Calculated properties

When RbMnP (space group P4/nmm) is calculated with r²SCAN, the T_ord (mean field) is 1180 K, the θCW is -2280 K, the bandwidth of spin-wave excitations is 136 meV and the minimum magnon velocity v_min is 13 km/s. When Sc2ZrGa4 (space group Immm) is calculated with r²SCAN, the T_ord (mean field) is 137 K, the θCW is 134 K and the bandwidth of spin-wave excitations is 263 meV. We ran r²SCAN+U on CdNiGa4O8 (space group R3m, #160) and found that its T_ord (mean field) is 13 K and its θCW is -29 K. We ran r²SCAN+rVV10 on C9H11MnN9O2 (space group C2/c, #15) and found that its T_ord (mean field) is 32 K and its θCW is 32 K.